First-principles data

Al2B5N7 (Cm, no. 8), point defect Cd_Al, 1 in 6; r2SCAN+rVV10; mean distance between the dopant and its 4 nearest neighbours 2.217 Å; relative variation of the volume per atom 0.204 %
AuCuIn2Te4 (I-42m), Tl substituting for In, 1 in 8; r2SCAN (remark: doubtful: the k-mesh, or the interpolation on it, may be too coarse); mean distance between the dopant and its 4 nearest neighbours 2.925 Å
strontium copper oxide (SrCu3O4) (Pm-3n, no. 223), point defect Sb_Cu, 1 in 12; r2SCAN (remark: doubtful); mean distance between the dopant and its 4 nearest neighbours 2.154 Å
MgGa2GeN4 (I-42m), S substituting for N, 12.5% S; r2SCAN (remark: doubtful: the cells may differ in a second way, such as a distortion that only some of them made, so their differences needn't come from the stated change); mean distance between the dopant and its 4 nearest neighbours 2.334 Å
Sr2CoGe2O7 (P-421m), Sb substituting for Co, 1 in 4; PBEsol; mean distance between the dopant and its 4 nearest neighbours 2.071 Å; relative variation of the volume per atom 0.864 %
21R-SiC, point defect Br_C (site 1 of 7), 14.3% Br; r2SCAN; mean distance between the dopant and its 4 nearest neighbours 2.872 Å; relative variation of the volume per atom 19.08 %
magnesium beryllium selenide (MgBe2Se3) (Cc, no. 9), point defect S_Se (next to 3 Be and 1 Mg), 2.78% S; HSE06; mean distance between the dopant and its 4 nearest neighbours 2.245 Å
SiSe2 (P21/c, no. 14), point defect Ag_Si (site 1 of 2), 12.5% Ag; r2SCAN+D3(BJ); mean distance between the dopant and its 4 nearest neighbours 2.761 Å; relative variation of the volume per atom 0.238 %
kesterite Cu2ZnGeS4, point defect Te_Cu (site 2 of 2), 1 in 8; r2SCAN (remark: doubtful: a label or description may not fit the structure that was computed); mean distance between the dopant and its 4 nearest neighbours 2.709 Å
Mg2CdZnTe4 (I-42m), Sb substituting for Cd, 1 in 4; r2SCAN (remark: doubtful: the k-mesh, or the interpolation on it, may be too coarse); mean distance between the dopant and its 4 nearest neighbours 3.053 Å
In2Al8As5Sb5 (P1, no. 1), point defect Sn_In (next to 3 As and 1 Sb), 1 in 4; r2SCAN (remark: doubtful: the k-mesh, or the interpolation on it, may be too coarse); mean distance between the dopant and its 4 nearest neighbours 2.677 Å
Ba2Mg3AlGe4 (P-4m2), As substituting for Ge (site 1 of 3), 12.5% As; r2SCAN (remark: doubtful: the k-mesh, or the interpolation on it, may be too coarse); mean distance between the dopant and its 4 nearest neighbours 2.715 Å
Mg2SiO4 (Cmc21, no. 36), point defect Te_Mg (4-fold site), 1 in 20; HSE06 (remark: doubtful: a label or description may not fit the structure that was computed); mean distance between the dopant and its 4 nearest neighbours 2.150 Å
CaAgAsO4 (I-4), K substituting for Ca, 1 in 4; r2SCAN; mean distance between the dopant and its 4 nearest neighbours 2.684 Å; relative variation of the volume per atom -3.669 %
In3Ga3PAs5 (Cm, no. 8), point defect Ge_Ga (site 2 of 3), 11.1% Ge; r2SCAN (remark: doubtful: the k-mesh, or the interpolation on it, may be too coarse); mean distance between the dopant and its 4 nearest neighbours 2.503 Å; relative variation of the volume per atom 0.934 %
palmierite-type Sr3V2O8, point defect Ni_V, 1 in 4; r2SCAN (remark: doubtful: the cell's symmetry or starting geometry may have kept it from a lower structure); mean distance between the dopant and its 4 nearest neighbours 1.750 Å
In3Ga4PAs6 (Cm, no. 8), point defect Ge_As (site 5 of 6), 8.33% Ge; r2SCAN (remark: doubtful: the k-mesh, or the interpolation on it, may be too coarse); mean distance between the dopant and its 4 nearest neighbours 2.545 Å
infinite-layer SrCuO2, point defect Si_Cu, 1 in 8; r2SCAN; mean distance between the dopant and its 4 nearest neighbours 1.617 Å; relative variation of the volume per atom 4.254 %
NaH4AsO5 (P21/m, no. 11), point defect N_O (next to 1 As and 3 H), 10% N; PBEsol (remark: doubtful); mean distance between the dopant and its 4 nearest neighbours 1.607 Å
aluminate sodalite Cd4Al6O12Te, point defect Hg_Al, 1 in 12; r2SCAN; mean distance between the dopant and its 4 nearest neighbours 2.116 Å; relative variation of the volume per atom 1.292 %
chalcopyrite ZnGeAs2, point defect Ni_Zn, 25% Ni; r2SCAN (remark: doubtful: the cells may be in different spin or electronic states, so their differences needn't come from the stated change); mean distance between the dopant and its 4 nearest neighbours 2.282 Å
indium gallium arsenide (In5Ga2As7) (R3m, no. 160), point defect Ge_Ga (site 1 of 2), 16.7% Ge; r2SCAN (remark: doubtful: the k-mesh, or the interpolation on it, may be too coarse); mean distance between the dopant and its 4 nearest neighbours 2.569 Å
niobium oxide (NbO) (Pm-3m, no. 221), point defect Rh_Nb, 16.7% Rh; r2SCAN; mean distance between the dopant and its 4 nearest neighbours 2.349 Å; relative variation of the volume per atom 1.562 %
VMoO5 (P4/n), K substituting for Mo, 1 in 4; PBEsol; mean distance between the dopant and its 4 nearest neighbours 2.479 Å; relative variation of the volume per atom -2.919 %